## Cs4ZnSb2 (R-3m, #166)
HSE06 hybrid DFT results
ΔEf: -0.52 eV per atom

## MgZn3Se2Te2 (P3m1, #156)
HSE06 hybrid DFT results
ΔEf: -0.80 eV per atom

## LuAsO4 (P4/nbm, #125)
MACE-MPA-0 (machine-learned potential) results
ΔEf: -2.49 eV per atom

## NaMgBi (R-3m, #166)
HSE06 hybrid DFT results
remark: doubtful: it includes the strain energy of another functional's geometry
ΔEf: -0.46 eV per atom